Computed values

gaseous GeMe3(OAc), name: (acetato)trimethylgermane | G0W0@ωB97X-D3(BJ)//ωB97X-D3(BJ) (remark: not checked against measurements) | binding energy of the occupied level numbered 17 from the HOMO, degenerate sets counted once: 22.3 eV | binding energy of the occupied level numbered 18 from the HOMO, degenerate sets counted once: 23.2 eV | binding energy of the occupied level numbered 19 from the HOMO, degenerate sets counted once: 24.0 eV | binding energy of the occupied level numbered 20 from the HOMO, degenerate sets counted once: 30.3 eV | binding energy of the occupied level numbered 21 from the HOMO, degenerate sets counted once: 32.8 eV